DFT results

## amorphous InGaZnO4, In atom (bonded to 5 O; 3.88 Å from the defect) at an O vacancy holding two H (charge 0; as two H on metals; the missing O was bonded to 1 In, 1 Ga and 1 Zn; nearest metals Ga at 1.8 Å, Zn at 2.2 Å, In at 2.3 Å, Zn at 2.8 Å and Ga at 3.6 Å)
DFT-r2SCAN results
remark: such values missed their lab check, which had only other elements; a learned potential made the glass; includes a lasting rearrangement of the glass
QCC C_Q for In-115: -164 MHz
quadrupolar asymmetry: 0.22